Calculated properties

Au5In4Ga (P1); DFT-r2SCAN; plasma energy ħω_p: 6.58 eV; root-mean-square Fermi velocity: 10.3 ×10⁵ m/s; ρ·λ: 12.3 ×10⁻¹⁶ Ω m²; lowest free-carrier plasma energy: 6.26 eV; ωp,max: 7.01 eV; ρ × λ (best axis): 11.2 ×10⁻¹⁶ Ω m²
VPt8 (I4/mmm); DFT-r2SCAN; plasma energy ħω_p: 5.34 eV; root-mean-square Fermi velocity: 4.02 ×10⁵ m/s; ρ·λ: 7.88 ×10⁻¹⁶ Ω m²; lowest free-carrier plasma energy: 5.25 eV; ωp,max: 5.53 eV; ρ × λ (best axis): 7.48 ×10⁻¹⁶ Ω m²
Li4MnAlO6 (C2); r²SCAN+U; plasma energy ħω_p: 0.92 eV; root-mean-square Fermi velocity: 0.83 ×10⁵ m/s; ρ·λ: 53.3 ×10⁻¹⁶ Ω m²; lowest free-carrier plasma energy: 0.76 eV; ωp,max: 1.07 eV; ρ × λ (best axis): 43.0 ×10⁻¹⁶ Ω m²
YIn8 (I4/mmm); DFT-r2SCAN; plasma energy ħω_p: 5.54 eV; root-mean-square Fermi velocity: 8.14 ×10⁵ m/s; ρ·λ: 14.3 ×10⁻¹⁶ Ω m²; lowest free-carrier plasma energy: 5.18 eV; ωp,max: 5.72 eV; ρ × λ (best axis): 13.6 ×10⁻¹⁶ Ω m²
CeIrSn (P-62m); DFT-r2SCAN; plasma energy ħω_p: 1.39 eV; root-mean-square Fermi velocity: 1.35 ×10⁵ m/s; ρ·λ: 47.4 ×10⁻¹⁶ Ω m²; lowest free-carrier plasma energy: 0.99 eV; ωp,max: 1.96 eV; ρ × λ (best axis): 26.4 ×10⁻¹⁶ Ω m²
Ca2Pt3Al9 (Cmcm); DFT-r2SCAN; plasma energy ħω_p: 3.10 eV; root-mean-square Fermi velocity: 6.32 ×10⁵ m/s; ρ·λ: 34.4 ×10⁻¹⁶ Ω m²; lowest free-carrier plasma energy: 2.09 eV; ωp,max: 3.56 eV; ρ × λ (best axis): 26.4 ×10⁻¹⁶ Ω m²
Ti3VC2 (Imma); DFT-r2SCAN; plasma energy ħω_p: 2.94 eV; root-mean-square Fermi velocity: 2.90 ×10⁵ m/s; ρ·λ: 17.4 ×10⁻¹⁶ Ω m²; lowest free-carrier plasma energy: 2.82 eV; ωp,max: 3.08 eV; ρ × λ (best axis): 16.4 ×10⁻¹⁶ Ω m²
LaNi3 (R-3m); DFT-r2SCAN; plasma energy ħω_p: 2.31 eV; root-mean-square Fermi velocity: 1.64 ×10⁵ m/s; ρ·λ: 19.7 ×10⁻¹⁶ Ω m²; lowest free-carrier plasma energy: 2.10 eV; ωp,max: 2.40 eV; ρ × λ (best axis): 18.3 ×10⁻¹⁶ Ω m²
Eu2Os3B5 (C2); DFT-r2SCAN; plasma energy ħω_p: 1.48 eV; root-mean-square Fermi velocity: 1.43 ×10⁵ m/s; ρ·λ: 35.6 ×10⁻¹⁶ Ω m²; lowest free-carrier plasma energy: 1.10 eV; ωp,max: 1.69 eV; ρ × λ (best axis): 29.0 ×10⁻¹⁶ Ω m²
VNi3Pt6 (P21/m); DFT-r2SCAN; plasma energy ħω_p: 3.27 eV; root-mean-square Fermi velocity: 2.64 ×10⁵ m/s; ρ·λ: 15.1 ×10⁻¹⁶ Ω m²; lowest free-carrier plasma energy: 3.06 eV; ωp,max: 3.57 eV; ρ × λ (best axis): 13.0 ×10⁻¹⁶ Ω m²
Ca2NiZn2P3 (P63/mmc); DFT-r2SCAN; plasma energy ħω_p: 2.70 eV; root-mean-square Fermi velocity: 4.48 ×10⁵ m/s; ρ·λ: 35.7 ×10⁻¹⁶ Ω m²; lowest free-carrier plasma energy: 0.25 eV; ωp,max: 3.30 eV; ρ × λ (best axis): 23.9 ×10⁻¹⁶ Ω m²
filled skutterudite LaCo4P12; DFT-r2SCAN; plasma energy ħω_p: 2.43 eV; root-mean-square Fermi velocity: 2.59 ×10⁵ m/s; ρ·λ: 23.0 ×10⁻¹⁶ Ω m²